At the DD-PBE0 on HSE06 geometries level, C on N's site next to Ga on Al's site in wurtzite AlN (P63mc) (charge 0, spin 1/2, about C1 symmetry, nucleus: N with 4 Al at 1.89 to 1.91 Å, 3.11 Å from the atom with the most spin) shows an isotropic hyperfine parameter A_iso of ¹⁴N of 5.44 MHz, a dipolar hyperfine coupling T of ¹⁴N (A∥ = A_iso + 2T) of 2.75 MHz, a ¹⁴N nuclear quadrupole coupling constant of 0.34 MHz and a N↑ − N↓ in the atom's Voronoi cell of 0.049 electrons.